Simulation summary

When the aqueous cleavage of the Al-N bond of AlCl2(H2O)-NHAl(OH)2(H2O) (a cluster model of AlN) by OH⁻ (3 further explicit waters, etchant at 1 mol/L, hydrolysis) is calculated with ωB97M-V/SMD//B3LYP-D4 (remark: this method missed its lab check; includes the metal's uptake of water; the metal may hold too few waters; forms with a further bridge, which can be much lower, were left out), the electronic energy of the pre-reaction complex with respect to the separated reactants is -154.2 kJ/mol, the electronic barrier to Al–N bond scission measured from the separated reactants is -97.8 kJ/mol and the ΔE_elec of the product complex vs. separated reactants is -196.7 kJ/mol. When neutral Mo–O bond hydrolysis in MoO2(OH)–OMoO2OH (MoO3 cluster model) in water (pure-water hydrolysis, 3 explicit water molecules added) is calculated with ωB97M-V/SMD//B3LYP-D4 (remark: this method missed its lab check; includes the metal's uptake of water; the metal may hold too few waters; forms with a further bridge, which can be much lower, were left out), the electronic energy of the pre-reaction complex with respect to the separated reactants is -77.9 kJ/mol and the ΔE_elec of the product complex vs. separated reactants is -58.4 kJ/mol. When the breaking of the Si-Ge bond in a cluster model of SiGe, SiH2(GeH3)-GeH3, on reaction with HF in the aqueous phase (1 M etchant, no further explicit water, direct path not via an adduct) is calculated with ωB97M-V/SMD//B3LYP-D4 (remark: this method missed its lab check), the electronic energy of the pre-reaction complex with respect to the separated reactants is -8.2 kJ/mol, the relative electronic energy of the saddle point, Si-F formation, Si-Ge rupture and single H transfer, referenced to the infinitely separated reactants is 162.5 kJ/mol and the ΔE_elec of the product complex vs. separated reactants is -95.5 kJ/mol. We ran ωB97M-V/SMD//B3LYP-D4 on the reaction of Ti(OH)F2–OTi(OH)3 (model compound for TiO2) with HF and the H3O⁺ ion that cleaves the Ti–O linkage in water (3 extra explicit H2O, [preassociated etchant] = 1 M, via initial coordination of the entering group to the metal) (remark: this method missed its lab check; includes the metal's uptake of water; the metal may hold too few waters; forms with a further bridge, which can be much lower, were left out) and found that its electronic energy of the pre-reaction complex with respect to the separated reactants is -144.4 kJ/mol, its TS1 electronic energy relative to infinitely separated reactants (Ti-F bond forming, H transferring) is -106.2 kJ/mol, its electronic energy of the first intermediate (bond intact, new non-water ligand on the metal) relative to the separated reactants is -176.4 kJ/mol, its Eel(TS2, 2 H transfers) − Eel(separated reactants) is -117.7 kJ/mol, its electronic energy of the second intermediate (bond intact, new non-water ligand on the metal) relative to separated reactants is -165.9 kJ/mol and its relative electronic energy of TS3 (Ti-O scission, separated reactants set to zero) is -114.2 kJ/mol. When acid hydrolysis of the Si–O bond in the SiO2 cluster model SiF3-OSiH3 by aqueous H3O⁺ (1 explicit waters beyond the reactants, c(etchant) = 1 mol/L, associative) is calculated with ωB97M-V/SMD//B3LYP-D4 (remark: this method missed its lab check; with so few waters the separated reactants lie too high, so the etchant seems too reactive), the electronic energy of the pre-reaction complex with respect to the separated reactants is -13.1 kJ/mol, the electronic energy change from the separated reactants to the first transition state (forming the Si-O bond) is 15.8 kJ/mol, the ΔE_elec of the first intermediate (adduct) vs. separated reactants is 7.3 kJ/mol, the Eel(TS2, 2 H transfers) − Eel(separated reactants) is 37.1 kJ/mol, the relative electronic energy of TS3 (Si-O scission, separated reactants set to zero) is 19.1 kJ/mol and the ΔE_elec of the product complex vs. separated reactants is 5.2 kJ/mol. We ran ωB97M-V/SMD//B3LYP-D4 on the Si(OH)3-Si(GeH3)3 + H2O2 reaction in water (Si-Si bond oxidation, SiGe cluster model) (with 3 extra water molecules treated explicitly, 1 mol L⁻¹ etchant, oxidation via a multistep mechanism) (remark: this method missed its lab check) and found that its electronic energy of the pre-reaction complex with respect to the separated reactants is -49.1 kJ/mol, its TS1 electronic energy relative to infinitely separated reactants (Si-O bond forming, H transferring) is 5.0 kJ/mol, its ΔE_elec of the intermediate (adduct) vs. separated reactants is 4.3 kJ/mol, its electronic energy of the second transition state relative to the separated reactants (Si-O forms, Si-Si breaks, O-O breaks and 2 H transfers) is 31.0 kJ/mol and its ΔE_elec of the product complex vs. separated reactants is -572.6 kJ/mol. When the breaking of the Ga-O bond in a cluster model of Ga2O3, Ga(OH)F(H2O)-OGa(OH)2(H2O), on reaction with HF in the aqueous phase (pathway with the entering group first bound to the metal, at 1 M etchant with 3 more explicit waters) is calculated with ωB97M-V/SMD//B3LYP-D4 (remark: this method missed its lab check; includes the metal's uptake of water; the metal may hold too few waters; forms with a further bridge, which can be much lower, were left out), the electronic energy of the pre-reaction complex with respect to the separated reactants is -110.6 kJ/mol, the TS1 electronic energy relative to infinitely separated reactants (Ga-F bond forming, H transferring) is -71.6 kJ/mol and the ΔE_elec of the product complex vs. separated reactants is -107.3 kJ/mol. We ran ωB97M-V/SMD//B3LYP-D4 on hydrolytic Si–N scission mediated by aqueous NH3 in a Si(NH2)(OH)2-NH2 cluster representing silicon nitride (associative attack at 1 molar etchant, with 3 more water molecules included explicitly) (remark: this method missed its lab check) and found that its electronic energy of the pre-reaction complex with respect to the separated reactants is -40.7 kJ/mol, its TS1 electronic energy relative to infinitely separated reactants (Si-O bond forming, H transferring) is -11.9 kJ/mol, its ΔE_elec of the first intermediate (adduct) vs. separated reactants is -47.7 kJ/mol, its ΔE(TS2, H transfer) relative to separated reactants is -43.3 kJ/mol, its E_elec rel. to isolated reactants (2nd intermediate, adduct) is -82.2 kJ/mol and its relative electronic energy of TS3 (Si-N scission, separated reactants set to zero) is -57.0 kJ/mol. When the aqueous cleavage of the Si-O bond of Si-OH at a corner of the cube Si8O12, whose other corners bear H (a cluster model of SiO2) by H3PO4 (associative attack at 1 molar etchant, with 3 more water molecules included explicitly) is calculated with ωB97M-V/SMD//B3LYP-D4 (remark: this method missed its lab check), the electronic energy of the pre-reaction complex with respect to the separated reactants is -50.7 kJ/mol, the electronic energy change from the separated reactants to the first transition state (forming the Si-O bond) is -14.8 kJ/mol, the ΔE_elec of the first intermediate (adduct) vs. separated reactants is -18.6 kJ/mol, the E_elec rel. to isolated reactants (2nd intermediate, adduct) is -3.4 kJ/mol, the relative electronic energy of TS3 (Si-O scission, separated reactants set to zero) is 3.1 kJ/mol and the ΔE_elec of the product complex vs. separated reactants is -48.4 kJ/mol. When the breaking of the Si-N bond by HF2⁻(aq) in SiN_x modeled as the cluster Si(NH2)3-NH2 (no added explicit waters, c(etchant) = 1 mol dm⁻³, via an associative pathway) is calculated with ωB97M-V/SMD//B3LYP-D4 (remark: this method missed its lab check; with so few waters the separated reactants lie too high, so the etchant seems too reactive), the electronic energy of the pre-reaction complex with respect to the separated reactants is -15.0 kJ/mol, the electronic energy change from the separated reactants to the first transition state (forming the Si-F bond) is 20.5 kJ/mol, the ΔE_elec of the first intermediate (adduct) vs. separated reactants is -54.9 kJ/mol, the E_elec rel. to isolated reactants (2nd intermediate, adduct) is -53.8 kJ/mol, the ΔE(TS2, Si–N cleavage) relative to separated reactants is -24.5 kJ/mol and the ΔE_elec of the product complex vs. separated reactants is -89.9 kJ/mol. When the breaking of the In-As bond in a cluster model of InAs, In(OH)2(H2O)-AsH2, on reaction with HF in the aqueous phase (no extra explicit H2O, [etchant] = 1 M, pathway where the new group coordinates to the metal first) is calculated with ωB97M-V/SMD//B3LYP-D4 (remark: this method missed its lab check; includes the metal's uptake of water; the metal may hold too few waters), the electronic energy of the pre-reaction complex with respect to the separated reactants is -74.4 kJ/mol, the electronic energy of the first transition state relative to the separated reactants (2 H transfers) is 34.8 kJ/mol, the electronic energy of the first intermediate relative to the separated reactants (with the bond whole and no new group other than water on the metal) is 0.8 kJ/mol, the SCF energy of TS2 relative to the separated reactants, In-F bond making with H transfer is 14.1 kJ/mol, the electronic energy of the second intermediate (bond intact, new non-water ligand on the metal) relative to separated reactants is -27.8 kJ/mol and the relative electronic energy of TS3 (In-As scission, separated reactants set to zero) is -7.5 kJ/mol. When the aqueous oxidation of the Ge-Si bond of GeH2(OH)-SiH3 (a cluster model of SiGe) by H2O2 with F⁻ (3 further explicit waters, etchant at 1 mol/L, its parts already together, multistep oxidation) is calculated with ωB97M-V/SMD//B3LYP-D4 (remark: this method missed its lab check), the electronic energy of the pre-reaction complex with respect to the separated reactants is -39.2 kJ/mol, the electronic energy change from the isolated reactants to the first TS (silicon–oxygen bond formation and 2 hydrogen transfers) is 28.2 kJ/mol, the E(Int) − E(separated reactants), bond intact is 7.3 kJ/mol, the electronic energy of the second transition state relative to the separated reactants (Ge-O forms, Ge-Si breaks and O-O breaks) is 40.1 kJ/mol and the ΔE_elec of the product complex vs. separated reactants is -493.9 kJ/mol. We ran ωB97M-V/SMD//B3LYP-D4 on the aqueous cleavage of the Si-O bond of Si(OH)3-OAs(OH)2 (a cluster model of arsenic-doped oxide) by H3PO4 with H3O⁺ (3 additional explicit water molecules, 1 M preassociated etchant, associative pathway) (remark: this method missed its lab check; a structure keeps a stray imaginary mode) and found that its electronic energy of the pre-reaction complex with respect to the separated reactants is -62.4 kJ/mol. When the wet-etch step in which aqueous HF2⁻ and NH4⁺ together break the Si-N bond of the SiCN model Si(CH3)(NH2)2-NHSiH3 (3 additional explicit water molecules, 1 M preassociated etchant, associative pathway) is calculated with ωB97M-V/SMD//B3LYP-D4 (remark: this method missed its lab check), the electronic energy of the pre-reaction complex with respect to the separated reactants is -65.2 kJ/mol, the electronic energy change from the separated reactants to the first transition state (forming the Si-F bond) is -57.1 kJ/mol, the ΔE_elec of the first intermediate (adduct) vs. separated reactants is -107.3 kJ/mol, the ΔE(TS2, H transfer) relative to separated reactants is -80.7 kJ/mol, the E_elec rel. to isolated reactants (2nd intermediate, adduct) is -94.6 kJ/mol and the ΔE‡_elec (separated reactants → TS3, Si–F bond formation) is -71.1 kJ/mol. We ran ωB97M-V/SMD//B3LYP-D4 on the aqueous cleavage of the Si-N bond of Si(NH2)2(OH)-NHSiH3 (a cluster model of silicon nitride) by water (4 further explicit waters, in pure water, associative path) (remark: this method missed its lab check) and found that its electronic energy of the pre-reaction complex with respect to the separated reactants is -40.5 kJ/mol, its electronic energy change from the separated reactants to the first transition state (forming the Si-O bond) is -12.1 kJ/mol, its ΔE_elec of the first intermediate (adduct) vs. separated reactants is -13.6 kJ/mol, its Eel(TS2, 2 H transfers) − Eel(separated reactants) is -3.0 kJ/mol, its E_elec rel. to isolated reactants (2nd intermediate, adduct) is -81.2 kJ/mol and its electronic energy of the hydrogen-transfer transition state (TS3) referenced to the infinitely separated reactants is -32.1 kJ/mol. When the cleavage of the Si-N bond of SiF3-N(SiH3)2, a silicon nitride model cluster, by H₂O with acetic acid assistance in water (associative attack at 1 molar etchant, with 3 more water molecules included explicitly) is calculated with ωB97M-V/SMD//B3LYP-D4 (remark: this method missed its lab check), the electronic energy of the pre-reaction complex with respect to the separated reactants is -35.5 kJ/mol, the electronic energy change from the separated reactants to the first transition state (forming the Si-O bond) is -33.0 kJ/mol, the ΔE_elec of the first intermediate (adduct) vs. separated reactants is -51.4 kJ/mol, the ΔE(TS2, H transfer) relative to separated reactants is -51.2 kJ/mol, the E_elec rel. to isolated reactants (2nd intermediate, adduct) is -63.5 kJ/mol and the electronic energy of the hydrogen-transfer transition state (TS3) referenced to the infinitely separated reactants is -33.0 kJ/mol. When the aqueous cleavage of the W-O bond of WO2(OH)-OWO2OH (a cluster model of WO3) by water (2 further explicit waters, in pure water, hydrolysis) is calculated with ωB97M-V/SMD//B3LYP-D4 (remark: this method missed its lab check; includes the metal's uptake of water; the metal may hold too few waters; forms with a further bridge, which can be much lower, were left out), the electronic energy of the pre-reaction complex with respect to the separated reactants is -96.7 kJ/mol, the electronic barrier to W–O bond scission measured from the separated reactants is -74.0 kJ/mol and the ΔE_elec of the product complex vs. separated reactants is -70.5 kJ/mol. When Si-H scission by NH3 (aq., Si(SiH3)3-H cluster for Si) (3 additional explicit water molecules, 1 M etchant, direct pathway without adduct formation) is calculated with ωB97M-V/SMD//B3LYP-D4 (remark: this method missed its lab check), the electronic energy of the pre-reaction complex with respect to the separated reactants is -23.4 kJ/mol and the ΔE_elec of the product complex vs. separated reactants is -8.8 kJ/mol. When the aqueous cleavage of the Zn-O bond of Zn(OH)(H2O)2-OSn(OH)3 (a cluster model of an oxide of In, Ga, Zn or Sn, such as IGZO or ITO) by HF (3 further explicit waters, etchant at 1 mol/L, a path on which the metal first binds the new group) is calculated with ωB97M-V/SMD//B3LYP-D4 (remark: this method missed its lab check; includes the metal's uptake of water; the metal may hold too few waters; forms with a further bridge, which can be much lower, were left out), the electronic energy of the pre-reaction complex with respect to the separated reactants is -180.5 kJ/mol and the ΔE(TS2, Zn–O cleavage) relative to separated reactants is -159.4 kJ/mol. We ran ωB97M-V/SMD//B3LYP-D4 on Ga–N bond cleavage in GaF2(H2O)-NHGa(OH)2(H2O) (a cluster model of GaN) by HF2⁻ in aqueous solution (pathway with the entering group first bound to the metal, at 1 M etchant with 3 more explicit waters) (remark: this method missed its lab check; includes the metal's uptake of water; the metal may hold too few waters; forms with a further bridge, which can be much lower, were left out) and found that its electronic energy of the pre-reaction complex with respect to the separated reactants is -81.0 kJ/mol, its electronic energy change from the separated reactants to the first transition state (forming the Ga-F bond) is -66.1 kJ/mol, its electronic energy of the first intermediate (bond intact, new non-water ligand on the metal) relative to the separated reactants is -119.0 kJ/mol, its ΔEel(TS2, Ga–F formation) vs. separated reactants is -80.7 kJ/mol, its electronic energy of the second intermediate (bond intact, new non-water ligand on the metal) relative to separated reactants is -125.5 kJ/mol and its ΔE_elec of the product complex vs. separated reactants is -127.2 kJ/mol. When the breaking of the Si-N bond in a cluster model of SiCN, Si(OH)3-N(CH3)SiH3, on reaction with HF in the aqueous phase (associative attack at 1 molar etchant, with 3 more water molecules included explicitly) is calculated with ωB97M-V/SMD//B3LYP-D4 (remark: this method missed its lab check), the electronic energy of the pre-reaction complex with respect to the separated reactants is -43.3 kJ/mol, the electronic energy change from the separated reactants to the first transition state (forming the Si-F bond) is -33.8 kJ/mol, the ΔE_elec of the intermediate (adduct) vs. separated reactants is -95.5 kJ/mol, the ΔE(TS2, Si–N cleavage) relative to separated reactants is -79.8 kJ/mol and the ΔE_elec of the product complex vs. separated reactants is -102.6 kJ/mol. We ran ωB97M-V/SMD//B3LYP-D4 on the aqueous cleavage of the Si-O bond of Si(OH)2-O in the ring Si(OH)2O(SiH2O)2 (a cluster model of strained SiO2) by F⁻ with NH4⁺ (3 additional explicit water molecules, 1 M preassociated etchant, associative pathway) (remark: this method missed its lab check) and found that its electronic energy of the pre-reaction complex with respect to the separated reactants is -56.1 kJ/mol, its electronic energy change from the separated reactants to the first transition state (forming the Si-F bond) is -39.6 kJ/mol, its ΔE_elec of the intermediate (adduct) vs. separated reactants is -52.0 kJ/mol, its ΔE(TS2, Si–O cleavage) relative to separated reactants is -21.8 kJ/mol and its ΔE_elec of the product complex vs. separated reactants is -50.3 kJ/mol. We ran ωB97M-V/SMD//B3LYP-D4 on the aqueous cleavage of the Si-C bond of SiF3-CH2SiH3 (a cluster model of SiC or SiCO) by water (helped by ethylenediamine) (associative attack at 1 molar etchant, with 3 more water molecules included explicitly) (remark: this method missed its lab check) and found that its electronic energy of the pre-reaction complex with respect to the separated reactants is -26.4 kJ/mol, its TS1 electronic energy relative to infinitely separated reactants (Si-O bond forming, H transferring) is -21.2 kJ/mol, its ΔE_elec of the first intermediate (adduct) vs. separated reactants is -100.2 kJ/mol, its SCF energy of TS2 relative to the separated reactants, Si-O bond making with H transfer is -57.5 kJ/mol, its E_elec rel. to isolated reactants (2nd intermediate, adduct) is -81.0 kJ/mol and its ΔEel(TS3, Si–C cleavage + H transfer) vs. separated reactants is 36.3 kJ/mol. We ran ωB97M-V/SMD//B3LYP-D4 on the aqueous cleavage of the Si-N bond of SiCl(OH)2-NHSiH3 (a cluster model of nitride with leftover Cl) by water (helped by NH3) (associative attack at 1 molar etchant, with 3 more water molecules included explicitly) (remark: this method missed its lab check) and found that its electronic energy of the pre-reaction complex with respect to the separated reactants is -62.8 kJ/mol, its electronic energy change from the isolated reactants to the first TS (silicon–oxygen bond formation and 2 hydrogen transfers) is -19.1 kJ/mol, its ΔE_elec of the first intermediate (adduct) vs. separated reactants is -73.1 kJ/mol, its ΔE(TS2, H transfer) relative to separated reactants is -10.6 kJ/mol, its E_elec rel. to isolated reactants (2nd intermediate, adduct) is -73.0 kJ/mol and its ΔEel(TS3, Si–N cleavage + H transfer) vs. separated reactants is -49.1 kJ/mol.